{"formula": "Cs3Mg2PuBr9", "sg": "#164", "xc": "HSE06", "calculated smallest direct gap [eV]": 0.89}
{"formula": "Rb2CaCeSe4", "sg": "#10", "xc": "r2SCAN+rVV10", "electron density-of-states effective mass [m_0]": 34, "effective conduction band density of states (300 K) [cm^-3]": 4.9e+21, "energy separation between the two lowest conduction bands [eV]": 0.00, "effective mass of holes [m_0]": 1.3, "hole DOS effective mass [m_0]": 1.4, "valence-band effective DOS at room temperature [cm^-3]": 4e+19}
{"formula": "Ti3PS3", "sg": "#214", "xc": "r2SCAN", "atomic volume [Å3/atom]": 17.1}
{"formula": "Hf6CoSb2", "sg": "#189", "xc": "r2SCAN", "imaginary part of the interband dielectric function at 0.5 eV": 43, "imaginary part of the interband dielectric function at 0.75 eV": 30, "imaginary part of the interband dielectric function at 1 eV": 24, "imaginary part of the interband dielectric function at 1.25 eV": 28, "imaginary part of the interband dielectric function at 1.5 eV": 29, "imaginary part of the interband dielectric function at 2 eV": 18}
{"formula": "SrPtZnAl", "sg": "#160", "xc": "r2SCAN", "Drude plasma frequency [eV]": 5.16, "root-mean-square Fermi velocity [×10⁵ m/s]": 8.08, "ρ·λ [×10⁻¹⁶ Ω m²]": 16.0, "minimum plasma frequency [eV]": 2.62, "maximum plasma energy ħω_p [eV]": 6.04, "ρ × λ (best axis) [×10⁻¹⁶ Ω m²]": 12.1}
{"formula": "Ca2NBr", "sg": "#166", "xc": "r2SCAN shifted to the HSE06 gap", "no(589 nm)": 2.17, "nc(589 nm)": 2.20}
{"formula": "Ba2SrIn2", "sg": "C2/m", "xc": "r2SCAN", "first-neighbor distance r(In–In) [angstrom]": 2.88, "minimum Sr–In interatomic distance [angstrom]": 3.48, "minimum Ba–In interatomic distance [angstrom]": 3.49}
{"formula": "YAlS3", "sg": "#40", "xc": "r2SCAN+rVV10", "average Bader volume per Y atom [Å3]": 14.3, "average Bader volume per Al atom [Å3]": 5.4, "average Bader volume per S atom [Å3]": 34.2}